DFT results

1. NiNpSe3Tl in P21/m, #11: r2SCAN+rVV10 mean atomic volume 27.2 Å³ per atom
2. LaCo3Ge2 in P63/mmc: DFT-r2SCAN mean atomic volume 16.6 Å³ per atom
3. BiIn7 in Fm-3m, #225: DFT-r2SCAN mean atomic volume 27.4 Å³ per atom
4. Au2MoPd5 in I4/mmm, #139: DFT-r2SCAN mean atomic volume 15.6 Å³ per atom
5. Na3Pd3RhO8 in C2/m: DFT-r2SCAN mean atomic volume 12.1 Å³ per atom
6. Ce3Rb3Te8Ti in R-3m, #166: r2SCAN+rVV10 mean atomic volume 40.4 Å³ per atom
7. Ga3RuSc3Sn2 in P-62m, #189: DFT-r2SCAN mean atomic volume 19.6 Å³ per atom
8. CsS2Te in P2/c, #13: r2SCAN+rVV10 mean atomic volume 36.6 Å³ per atom